La$_3$Pt$_2$NiSn$_3$ (P$\bar{6}$2m), (10$\bar{1}$0) surface plane, 19.7 Å film; r2SCAN+rVV10; WF 2.9 eV
delafossite silver indium oxide, point defect Ta$_{In}$, 1 in 7; HISS; computed maximum gap around the Fermi energy 2.182 eV; computed electronic gap between occupied and empty levels 0.000 eV [lab value: undoped AgInO2 (α, delafossite, R-3m): band gap = 1.9 eV]
LaCo2BP (I4mm); HSE06; near-Fermi-level density of states (DOS, window half-width ≈ 0.4 eV) 0.349 states/eV per atom
In3Ga3STe5, neutral Ga vacancy (next to 1 In and 3 Te) in a sheet, 60-atom cell; HSE06 (remark: doubtful); ionisation energy 5.6 eV
La3NiSn (P63/mmc), (10-10) surface, 12.8 Å film; HISS (remark: doubtful: it includes the strain energy of another functional's geometry); surface energy γ 0.6 J/m2
Zn3CdO8 (R-3); MACE-MPA-0 (machine-learned potential); transverse elastic wave velocity in the polycrystal 2.825 km s⁻¹; θ$_D$ from elastic constants 426.6 K
In3AlAs2Sb2 (Fmm2), neutral In vacancy (site 2 of 2), 32-atom cell, from the pure elements; MS-B86bl (remark: doubtful: it includes the strain energy of another functional's geometry); formation enthalpy 2.5 eV
Cd$_4$Zn$_3$SeTe$_6$ (R3m), point defect Sb$_{Te}$ (site 3 of 6), 1 in 18; HSE06 (remark: doubtful: it includes the strain energy of another functional's geometry); substitution energy E$_{sub}$ 1.9 eV